Simulation summary

HSE06 gives an N vacancy in the near-interface region of a SiO<sub>2</sub>/Si<sub>3</sub>N<sub>4</sub> heterostructure (5.0 Å deep in the a-Si<sub>3</sub>N<sub>4</sub> layer measured from interface 2, bonded to 3 Si) (remark: one site in one model; one charge is only metastable; the glass itself may hold the carrier; not converged with the cell's size; this method missed its lab check) an ε<sub>vert</sub>(-2→-3) − E<sub>VBM</sub>(a-Si<sub>3</sub>N<sub>4</sub>) of 5.18 eV, an E<sub>rel</sub> (q: -2 → -3, after the vertical transition) of 0.54 eV, an ε<sub>vert</sub>(-3→-2) − E<sub>VBM</sub>(a-Si<sub>3</sub>N<sub>4</sub>) of 3.78 eV, an E<sub>rel</sub> (q: -3 → -2, after the vertical transition) of 0.87 eV and a total mass-weighted displacement, -2/-3 of 3.1 amu^½ Å.